Computed values

r2SCAN run on BaCu3O4 (Cmmm), +1% biaxial strain in the (010) plane finished: wavenumber of the lowest-lying optical phonon at the Brillouin zone centre (negative if imaginary) = 105.6 cm^-1
evGW0@r2SCAN run on monoclinic aluminum telluride (Cm) finished: calculated E_gap = 1.86 eV [expt.: Al2Te3 (hexagonal, P63mc): band gap = 2.3 eV]
HSE06 run on hexagonal AlHS (P-6m2) (remark: doubtful: it includes the strain energy of another functional's geometry) finished: heat of formation = -0.13 eV atom⁻¹
PBEsol run on cubic AuNi (Pm-3m) finished: V/N = 13.6 Å^3/atom